- diffusion of the interstitial B along the (112)[1-10] symmetric tilt grain boundary in θ-CuAl2: RPBE (remark: not checked against measurements) defect formation energy at the boundary minus that of the same defect in bulk CuAl2 0.01 eV